{"compound": "amorphous InGaZnO4", "system": "O atom (bonded to 1 Ga and 3 Zn at 1.89 to 2.17 Å), defect-free, quenched sample 5", "method": "HSE06 on r2SCAN geometries", "remark": "such values missed their lab check; a learned potential made the glass", "¹⁷O NMR quadrupolar coupling parameter C_Q [MHz]": 4.64}
{"compound": "α-cristobalite SiO2(101) with 4.9 Q3 silanols (single Si-OH) per nm²", "system": "reaction O-H* + SiMe3(NEt2) → O-SiMe3* + HNEt2 (first ligand exchange), periodic surface cell, 1.63 nm²", "method": "HSE06-D3(BJ)//r2SCAN+rVV10", "remark": "not checked against measurements", "binding energy before reaction (negative if bound) [eV]": -1.03, "overall reaction energy, from separated reactants to separated products [eV]": -1.12, "reaction energy from separated reactants to adsorbed products, before desorption [eV]": -1.55, "product desorption energy [eV]": 0.43}